When orthorhombic Au₂Y₃Zn₃ in Cmcm, #63 is calculated with PBEsol, the lowest optical phonon frequency at Γ (imaginary shown as negative) is 35.84 1/cm.